Relaxed structures from a DFT study of Zn on Al's site near the interface of amorphous Al2O3 on amorphous InGaZn4O7

They can include metastable forms and reference structures, such as a clean host or a free molecule. Learned potentials proposed many of the starting structures, and made any amorphous part.

A periodic cell (Al103Ga22In22O310Zn89, charge +1), relaxed in HSE06:
546
Lattice="11 11 0 -11 11 0 0 0 25.5228" pbc="T T T"
O 2.193 11.275 0.007
Al 3.618 12.332 0.036
Zn 3.545 15.386 0.025
Zn 2.528 6.772 0.134
Zn 0.364 1.099 0.214
O -2.368 7.753 0.2
Zn 0.598 12.339 0.156
O -5.437 14.757 0.214
O 5.48 14.84 0.159
O -2.419 18.79 0.158
Al -0.366 4.53 0.332
Al -0.279 15.587 0.327
Zn -5.922 8.634 0.403
Zn 5.137 8.601 0.388
Ga -4.32 11.499 0.425
Zn 2.224 18.017 0.388
Zn -0.468 18.902 0.431
Zn -0.393 7.841 0.472
O -3.948 9.734 0.526
Ga 6.621 11.482 0.512
O 6.996 9.713 0.589
In -3.332 16.873 0.633
Zn 3.668 3.981 0.743
In -3.433 5.847 0.682
O 3.226 8.736 0.731
O -7.799 8.956 0.721
O -7.525 13.018 1.09
Zn -2.295 13.288 1.331
O -4.991 7.244 1.419
Zn 8.641 13.259 1.374
O 3.031 16.645 1.399
O 3.018 5.619 1.542
O 6.041 7.159 1.466
O 3.965 12.843 1.692
O -0.518 12.543 1.799
O -0.626 1.464 1.92
O -3.215 3.948 2.022
O -4.136 12.389 1.995
O -2.992 15.047 1.984
O -0.205 4.526 2.125
O 0.777 7.627 2.142
In -3.235 8.491 2.1
In 7.773 8.454 2.125
O 6.858 12.344 2.111
O -0.034 15.472 2.1
O 0.946 18.623 2.064
In 5.739 14.186 2.237
Zn -6.525 6.534 2.382
In -4.917 14.32 2.374
Zn 1.302 5.76 2.52
Zn 4.499 6.514 2.465
Zn 2.354 8.841 2.534
O -2.266 17.616 2.531
O -2.488 6.58 2.581
Zn -8.606 8.979 2.585
Zn 1.421 16.7 2.594
O -9.237 10.813 2.712
Ga -8.019 12.201 2.732
Zn -0.276 10.886 2.754
Zn 10.814 10.86 2.91
O -1.467 9.365 2.966
O 1.7 10.644 3.022
Ga 3.067 11.944 3.041
O -1.443 20.37 2.953
Zn 0.237 2.82 3.105
Zn 0.353 13.787 3.154
O -6.156 15.754 3.34
O 4.933 15.889 3.28
Zn -0.454 18.702 3.494
O 2.143 2.649 3.571
In -2.102 4.82 3.618
Zn -0.512 7.732 3.625
O 3.765 7.916 3.63
O -7.157 7.997 3.584
O 6.943 9.557 3.643
O -4.041 9.681 3.602
O -6.541 11.79 3.7
In -1.976 15.882 3.7
O 2.2 13.423 3.809
O 4.399 11.008 3.869
Zn 6.295 11.641 3.862
Zn -4.508 11.748 3.864
O -4.403 13.709 4.288
Zn -5.57 8.832 4.442
O 5.522 13.555 4.361
O 2.103 16.463 4.436
O 1.852 5.562 4.461
Zn 5.254 8.952 4.464
Ga -2.309 10.021 4.614
Ga 8.621 10.001 4.571
In 3.528 14.819 4.6
O -0.833 3.392 4.699
In 3.217 3.976 4.716
O -0.746 14.381 4.703
Zn -5.218 5.711 4.836
O 10.259 11.132 4.838
O -0.693 11.185 4.751
O 0.972 19.436 4.829
O 0.889 8.425 4.944
Zn -5.24 16.626 4.867
O -0.745 17.263 4.897
O -1.088 6.314 5.003
Zn 2.648 18.363 5.046
Zn 2.57 7.38 5.101
Zn 1.071 10.373 5.071
O -3.418 5.004 5.306
O -3.333 16.234 5.317
O 7.663 11.413 5.352
Zn -10.141 10.273 5.507
O -3.251 11.37 5.456
O -4.636 7.378 5.561
O 6.139 7.36 5.592
Zn -6.817 11.497 5.567
In 0.293 4.859 5.749
In 0.517 15.787 5.707
O -2.095 19.539 5.668
O -2.062 8.621 5.774
Zn 4.235 11.467 5.757
Ga -2.856 6.853 5.905
Zn 9.398 12.562 5.93
Zn -1.557 12.548 5.956
Ga -3.092 17.988 6.006
O -5.973 9.789 6.065
O -6.354 15.501 6.063
O 4.669 15.646 6.084
O 5.09 9.768 6.223
O -8.609 11.226 6.216
O 2.381 11.184 6.23
In -4.444 14.207 6.246
In 6.437 14.224 6.207
In -0.286 18.806 6.511
O 1.793 3.604 6.607
In -0.273 7.982 6.673
O 1.869 14.555 6.706
O -7.742 7.753 6.845
O 3.204 7.744 6.878
Zn -4.441 10.825 6.886
Zn 6.627 10.825 6.932
O -5.67 12.479 6.894
O 5.353 12.471 7.033
Zn 1.526 1.668 7.071
Zn 1.536 12.647 7.065
Zn -5.675 8.201 7.243
O 8.172 13.442 7.161
O -2.748 13.451 7.238
Zn 5.22 8.177 7.295
O 0.528 6.157 7.428
Zn -8.217 9.596 7.439
O 0.574 17.116 7.436
O 0.66 20.432 7.416
Zn 2.7 9.596 7.505
O -0.3 1.461 7.592
O -0.274 12.457 7.621
O -2.27 6.929 7.733
O 0.735 9.38 7.709
O -2.296 17.974 7.734
Zn 4.7 5.118 7.949
Zn 4.687 16.135 7.967
O 6.247 15.047 8.216
O -4.714 15.074 8.188
Zn 2.331 17.788 8.223
Zn 2.285 6.81 8.271
O -4.331 9.604 8.392
Ga 1.971 3.855 8.492
O -5.401 6.775 8.523
O 5.593 6.763 8.541
O 6.775 9.669 8.469
Zn -6.732 12.213 8.505
Zn -1.299 2.849 8.558
Zn 4.239 12.172 8.605
Zn -1.24 13.862 8.599
Ga 1.994 14.826 8.558
Zn 0.023 21.805 8.636
Zn 0.018 10.847 8.7
Zn -3.697 5.634 8.844
O -8.428 13.14 8.841
Zn 6.988 13.376 8.828
O -7.159 10.334 8.902
O 3.828 10.289 8.942
O 2.568 13.111 8.939
Zn -3.941 13.431 8.875
Zn -3.675 16.659 8.882
Zn -0.763 5.724 8.981
Zn -0.723 16.709 8.979
O 3.12 5.129 9.069
In -2.724 8.54 9.122
O 3.125 16.134 9.128
In 8.33 8.54 9.194
O -2.214 4.467 9.342
O 0.402 3.997 9.399
O -2.2 15.488 9.376
O 0.415 14.998 9.451
O -1.549 10.141 9.707
O 9.521 10.139 9.723
O 2.334 18.772 9.824
O 2.413 7.695 9.925
O -5.304 12.434 9.894
O 5.687 12.399 9.954
Zn 5.704 10.244 10.119
Zn -5.323 10.262 10.083
O 8.563 13.043 10.088
O -2.398 13.066 10.135
O -9.815 10.972 10.222
O -0.528 7.113 10.295
O 1.155 10.97 10.306
O -0.549 18.129 10.274
O -3.464 7.106 10.406
Zn -5.479 7.278 10.391
Zn 5.51 7.278 10.408
O -3.47 18.097 10.436
In -8.149 9.624 10.679
In 2.84 9.609 10.715
Ga 8.574 11.381 10.849
Ga -2.45 11.386 10.856
In -8.845 12.7 10.94
In 2.141 12.689 11.016
Ga -2.581 3.677 11.115
Ga 1.101 7.255 11.1
Ga 1.096 18.276 11.056
Zn 3.466 5.107 11.23
O -6.246 8.847 11.229
Ga -2.559 14.699 11.153
Zn 3.479 16.109 11.241
O 4.766 8.85 11.258
Zn 0.404 4.387 11.377
Zn -0.24 9.963 11.419
O -3.856 10.404 11.367
O 7.2 10.366 11.374
Ga -5.599 13.478 11.383
Ga 5.401 13.468 11.411
O -7.302 14.182 11.432
O -4.387 14.895 11.361
O 6.601 14.89 11.361
Zn 0.423 15.41 11.42
Zn -0.193 20.995 11.414
O 3.705 14.188 11.534
Zn -2.015 6.966 11.722
Zn -2.011 17.95 11.745
O -1.401 4.927 11.837
O -7.508 11.328 11.799
O 3.488 11.315 11.829
O 4.942 6.134 11.949
O -6.051 6.156 11.946
O -1.381 15.949 11.877
O 1.21 19.822 12.038
O 0.739 2.644 12.14
O 1.705 5.745 12.061
O 1.189 8.815 12.06
O 1.721 16.792 12.053
O -1.234 11.416 12.211
O 9.807 11.435 12.188
O 0.72 13.66 12.178
O -1.609 8.663 12.649
O -1.585 19.644 12.658
Zn -4.533 5.3 12.777
Zn -4.539 16.295 12.798
O -2.544 2.631 12.892
O -2.536 13.652 12.923
Zn 4.723 7.84 12.987
Zn -6.264 7.866 12.98
Zn -3.267 9.599 13.03
Zn 7.749 9.562 13.038
Ga -0.806 1.992 13.135
O -5.368 12.643 13.12
O 5.628 12.622 13.143
Ga -0.815 12.973 13.142
Al -6.875 11.541 13.402
Al 4.111 11.533 13.433
O -3.004 6.241 13.603
O -3.004 17.232 13.628
Zn 0.005 8.589 13.704
Zn 0.03 19.568 13.695
Zn -1.334 5.289 13.786
Zn -1.329 16.298 13.834
O 2.992 7.527 13.876
O 3.023 18.552 13.9
Al 1.994 6.06 14.027
Al 2.028 17.09 14.049
Zn 1.579 2.685 14.131
O -4.657 8.334 14.115
O 6.329 8.313 14.109
Ga -3.889 13.422 14.136
Ga 7.11 13.417 14.117
Zn -6.677 14.244 14.131
Zn 4.297 14.258 14.065
O 2.735 4.421 14.227
O 0.207 6.676 14.21
Zn 1.556 13.706 14.175
O 2.727 15.446 14.249
O -6.765 10.002 14.336
O 4.214 9.981 14.343
O -7.803 12.661 14.28
O 3.177 12.669 14.286
O 6.175 15.064 14.331
O 0.249 17.67 14.271
O 0.195 1.262 14.437
O -0.454 3.735 14.368
O 0.192 12.255 14.439
O -0.455 14.747 14.419
O -4.819 15.065 14.361
O 7.206 10.617 14.614
O -3.793 10.653 14.622
O 1.237 20.636 14.82
Al 2.844 8.912 14.942
O 1.229 9.63 14.857
Al -3.424 7.318 14.965
Al -8.143 8.947 14.954
Al -3.444 18.31 14.985
Al 5.779 9.748 15.253
Al -5.213 9.774 15.266
Al -10.63 10.998 15.554
Al 0.363 11.008 15.574
O -1.946 7.829 15.829
O -3.228 12.895 15.801
O 7.784 12.87 15.766
O -1.986 18.84 15.854
O 4.332 5.686 15.999
O 1.783 5.988 15.96
Al 0.154 6.707 16.035
O -1.294 10.43 15.968
O 9.717 10.432 15.974
Al -2.881 11.192 15.999
Al 8.118 11.166 15.98
Al 5.892 15.762 16.048
O 4.366 16.698 16.019
O 1.868 17.035 16.026
Al -0.243 3.769 16.088
Al 2.936 4.446 16.135
Al -0.242 14.784 16.135
Al -5.117 15.768 16.085
Al 0.229 17.711 16.095
O -4.131 6.353 16.243
O -6.401 14.237 16.198
O 4.584 14.24 16.161
Al 2.981 15.434 16.158
O -4.187 17.361 16.244
O 1.491 3.241 16.253
O 1.495 14.273 16.277
O -0.935 5.409 16.546
O 3.174 8.394 16.581
O -7.824 8.469 16.607
O -5.669 11.169 16.582
O 5.315 11.152 16.553
O -0.885 16.436 16.616
O -4.645 8.896 16.704
O 6.334 8.882 16.699
O -3.632 4.13 16.958
Al -1.269 8.966 16.962
O -10.039 11.495 17.05
O -3.624 15.15 17.016
Al -1.27 19.962 16.965
O 0.321 8.174 17.068
O 0.892 11.555 17.075
Al 4.838 12.774 17.109
O 0.339 19.21 17.074
O -1.155 2.853 17.211
Al -6.155 12.784 17.165
O -1.166 13.89 17.262
Al 3.518 6.493 17.401
Al 3.487 17.501 17.396
Al 1.627 1.976 17.52
Al -2.519 5.394 17.474
Al 1.617 13.008 17.538
Al 7.962 13.53 17.515
Al -3.065 13.536 17.57
Al -2.456 16.357 17.559
O -3.269 11.013 17.741
O 7.716 10.98 17.719
Al 6.417 7.443 17.793
Al -4.588 7.464 17.804
Al 1.914 8.637 17.819
O 3.041 4.742 17.907
O 3.282 12.528 17.94
O 3.082 15.728 17.94
Al 1.924 19.699 17.858
Al -4.919 10.241 17.988
Al 6.054 10.224 17.969
O -7.713 12.532 17.991
O 6.172 13.311 18.208
O -4.854 13.331 18.302
O 5.031 6.525 18.421
O -5.995 6.58 18.436
O -3.237 6.6 18.571
O 2.429 7.195 18.617
O -3.242 17.575 18.591
O 2.407 18.212 18.615
O -1.527 9.424 18.66
O -1.535 20.402 18.666
O 2.196 10.026 18.823
O 1.075 2.936 18.897
O -8.774 10.062 18.916
O 1.093 13.94 18.935
Al -0.813 3.097 19.045
O -1.873 4.561 19.02
O -4.986 8.816 19.088
O 5.955 8.8 19.07
O -2.208 12.893 19.105
O 8.819 12.862 19.073
Al -0.806 14.073 19.105
O -1.833 15.574 19.117
Al -2.068 11.132 19.242
Al 8.903 11.094 19.201
Al 3.311 11.325 19.238
O -5.91 11.1 19.343
O 5.067 11.111 19.319
Al -7.659 11.359 19.323
Al 2.465 4.183 19.434
Al 2.518 15.178 19.488
Al 5.737 14.075 19.716
Al -5.343 14.061 19.828
O -4.555 4.671 20.036
O 1.137 5.303 20.044
Al -0.996 8.472 20.029
Al -2.815 5.599 20.115
Al -5.811 5.913 20.061
Al 5.217 5.92 20.064
O 0.728 8.39 20.142
O -7.142 14.138 20.1
O 3.944 14.088 20.101
O -4.567 15.642 20.107
O 1.141 16.289 20.061
Al -0.982 19.511 20.071
O 10.699 11.19 20.247
Al -2.824 16.621 20.165
O 0.74 19.399 20.151
Al 2.042 6.951 20.321
O -0.334 11.233 20.267
Al 2.024 17.947 20.317
O -1.634 6.948 20.434
Al 1.171 10.124 20.411
Al -9.759 10.113 20.501
O 7.729 10.76 20.531
O -1.673 18.006 20.472
O 3.589 5.628 20.621
Al -5.943 8.611 20.556
Al 5.029 8.62 20.564
O -3.265 10.84 20.563
O 3.572 16.557 20.627
Al 6.083 11.315 20.849
O 2.434 11.399 20.781
O -0.5 3.095 20.889
O -7.668 8.31 20.947
Al -4.928 11.333 20.877
O -8.421 11.389 20.936
O -0.472 14.022 20.942
O 3.287 8.339 20.959
O 5.901 13.042 21.142
O -5.128 7.127 21.18
O 5.873 7.148 21.18
O -5.36 12.99 21.267
Al 0.606 4.372 21.409
Al 0.574 15.352 21.406
Al -0.421 1.448 21.51
O -1.515 9.149 21.596
O -5.68 9.946 21.676
O 5.276 9.96 21.657
Al -0.256 12.42 21.654
O -1.461 20.194 21.659
Al 4.254 13.613 21.839
Al -7.065 13.764 21.907
O 2.241 3.804 22.01
O -2.616 5.524 21.993
O 2.185 14.74 22.026
O -2.634 16.547 22.03
O 1.836 6.594 22.147
Al -1.973 7.286 22.142
O 1.841 17.631 22.126
Al -2.57 10.473 22.204
Al 8.377 10.469 22.208
Al -1.968 18.283 22.193
O 0.95 10.037 22.353
O 9.115 12.145 22.419
O 1.051 20.896 22.412
Al 3.348 5.378 22.455
O -1.774 12.124 22.496
Al 3.285 16.32 22.493
Al 2.344 11.301 22.57
O 0.828 1.446 22.729
Al -8.017 8.058 22.708
Al 2.958 8.098 22.72
Al -8.773 11.313 22.721
O 3.948 12.135 22.767
O -6.302 15.126 22.835
O 4.706 15.056 22.818
O 1.06 12.59 22.926
O -0.208 15.811 22.938
O -0.182 4.79 22.979
O -3.347 7.877 23.015
O 7.645 7.936 23.012
O -4.143 11.26 23.012
O 6.805 11.288 22.988
O -6.782 6.807 23.132
O 4.22 6.896 23.126
Al -5.003 7.137 23.073
Al 5.986 7.226 23.082
O -7.461 12.57 23.227
Al -2.082 4.591 23.346
O -0.583 7.483 23.25
Al -2.035 15.565 23.322
O -0.565 18.477 23.281
Al -0.362 9.287 23.386
O -7.616 9.828 23.443
Al -5.767 10.283 23.434
Al 5.062 10.549 23.383
O -3.466 14.38 23.399
O 7.541 14.37 23.415
Al -0.396 20.285 23.359
O 3.25 9.836 23.485
Al 7.854 12.643 23.53
Al -3.109 12.658 23.509
Al 0.767 6.383 23.634
Al 0.829 17.342 23.64
Zn 1.113 3.064 23.677
Al 1.638 14.255 23.749
O -2.005 9.917 23.86
O 8.967 9.97 23.883
Al -4.992 15.221 24.038
Al 6.023 15.183 24.016
O -5.187 8.732 24.132
O 5.773 8.865 24.098
O 2.273 16.072 24.066
O 2.533 5.296 24.157
O -4.471 5.837 24.226
O 1.911 7.859 24.183
O 1.963 18.863 24.203
O -4.495 16.884 24.255
Al 7.701 8.911 24.547
Al -3.221 8.828 24.556
O 2.41 4.019 24.781
O 2.978 13.712 24.774
Al -8.887 9.547 24.906
Al 2.127 9.53 25.01
O -5.918 11.311 24.997
O -8.955 11.379 24.967
Al -7.406 12.251 25.019
O -1.944 4.852 25.092
O 0.31 9.506 25.09
O 5.037 11.392 25.078
O 0.373 14.155 25.062
O -1.885 15.76 25.085
O 0.288 20.54 25.094
O -0.056 2.914 25.237
O -2.927 12.453 25.217
O 7.979 12.439 25.252
O 0.426 6.055 25.401
O 0.363 17.16 25.411
